DFT results

Calculations on a surface Ir atom (bonded to 9 Ir, and to N of the adsorbate; 1.1 Å below the adsorbate-free surface's top heavy atom) beside reacted SiH3(NMe2) (split into C2H7NSi (on Ir and O), H (on Ir) and OH (with O from the slab, with no bond to the surface)) on p(2×2)-O/Ir(111) (0.25 ML, fcc hollow) (coverage 0.98 per nm²) with PBEsol ΔSCF on r2SCAN+rVV10 geometries (remark: its lab check passed, but had no case like this; other products may be lower) yield a binding energy of the Ir 4f7/2 photoemission line (zero at the Fermi level, calibrated using one measured line) of 60.76 eV and an iridium 4f7/2 core-electron binding energy shift (ΔCEBE) from the same level in the substrate of -0.05 eV.
Calculations on vacancy-compensated Sr-doped Pca2₁ Hf$_{0.5}$Zr$_{0.5}$O$_2$, Sr on 3.12% of cation sites and vacancies on 1.56% of O sites (clamped to the polar phase's (111) plane at +3% biaxial strain, in its own lowest orientation, one quasi-random Zr16Hf15SrO63 cell) with HSE06 on r2SCAN+rVV10 geometries (remark: not checked against measurements) yield a film energy relative to the polar orthorhombic phase (Pca2_1) film of 0.0 meV per formula unit.
With rev-vdW-DF2, we obtain for the step N$_2$O* → NO* + N* on p-cymene-precovered Ru(0001) (0.6 p-cymene/nm²) (1.59 nm² cell, cymene: p-cymene) (remark: not checked against measurements) a reaction energy with each species adsorbed separately of -2.25 eV.
Calculations on N$_2$O on the clean bixbyite Y$_2$O$_3$(111) surface (coverage 0.52 per nm², intact) with r2SCAN+rVV10 yield a ΔE$_{ads}$ (negative means binding) of -0.54 eV.